harmonic transition-state theory on optB88-vdW//rev-vdW-DF2 predicts that the H-transfer step from adsorbed CHCH(O)CHC to the Ru(0001) surface, CHCH(O)CHC* → CCHCH(C)O* + H* (remark: the same calculation in rev-vdW-DF2 missed its lab check on barriers) has a log10 of the forward rate constant in s⁻¹ (200 °C) of 10.0, a log10 of the forward rate constant in s⁻¹ (300 °C) of 10.6, a log10 of the forward rate constant in s⁻¹ (400 °C) of 11.0 and a log10 of the backward rate constant in s⁻¹ (300 °C, per site at unit coverages) of 8.0.
HSE06 + transition-state theory with a kT/h prefactor gives a near-interface Si dangling bond with two O and one Si back-bonds at SiO2 on Si(110) (1.4 Å into the amorphous SiO2 from interface 1, total charge -1, reaction: Si-H + H in a bond of the channel → bare Si + H2) (remark: one path at one site in one model; the bonds that change differ from those named; this method missed its lab check) a log10 of the zero-point-corrected forward rate per second (at 125 °C) of -8.0 and a log10 of the zero-point-corrected forward rate per second (at 400 °C) of 0.8.